DFT results

optPBE-vdW predicts that YLu$_2$Ni$_3$In$_3$ (Amm2) (remark: doubtful: it includes the strain energy of another functional's geometry) has an energy relative to the composition-weighted average of YNiIn and LuNiIn in their P$\bar{6}$2m forms of 1.121 meV atom⁻¹.